Calculated properties

Formula  Space group  System  Method  Remark  Transition level below conduction band (+1/0) [eV]
3C-SiC  F-43m  Sb on C's site  HSE06  further charges may be stable  0.04